| Crystal | System | Functional | Remark | Result |
|---|---|---|---|---|
| m-Hf0.5Zr0.5O2 (-111) slab in vacuum (P21/c, 6 cation layers) | Hf/Zr alternate-plane ordering, clean, 1 Zn-for-Hf substitution and 1 V_O per 44 Å² surface unit cell, dopants in the surface cation plane | r2SCAN on r2SCAN+rVV10 geometries | not checked against measurements | ΔE_sol for host + wurtzite ZnO → doped host + monoclinic HfO2 0.361 eV per Zn; change in vacuum-level discontinuity on dopant incorporation (surface near the dopants minus remote surface) 0.11 eV |
| isolated slab with 6 metal-atom layers built from bulk ferroelectric Pca21 ZrO2 in the (001) orientation | polar direction [001], 1×2 periodicity, 2 each of OH⁻/H⁺ adsorbed on the positive/negative surface, 1 Zr-site Zn and 1 V_O, all per 53 Å² cell, dopants in the film's center | one-shot HSE06 on r2SCAN+rVV10 orbitals and geometries | not checked against measurements; the doped film is only metastable; includes a rearrangement of a face | ΔE_sol for host + wurtzite ZnO → doped host + monoclinic ZrO2 0.591 eV per Zn |
| a free-standing (100) film of 7 cation layers cut from rock salt (Fm-3m) MgO | 3×3 cell, bare, doped with 1 Zn for Mg per 79 Å² cell, dopants in the second cation layer | r2SCAN+rVV10 | not checked against measurements | solution energy (taking up wurtzite ZnO and giving off rock-salt MgO) 0.089 eV per Zn; change in vacuum-level discontinuity on dopant incorporation (surface near the dopants minus remote surface) 0.01 eV |
| 6-cation-layer rutile (P42/mnm) SnO2(110) slab in vacuum | 2×1 cell, bare, 1 Zn on Sn sites and 1 O vacancy per 43 Å² cell, dopants in the outermost cation layer | one-shot HSE06 on r2SCAN+rVV10 orbitals and geometries | not checked against measurements | solution energy (taking up wurtzite ZnO and giving off rutile SnO2) 0.358 eV per Zn |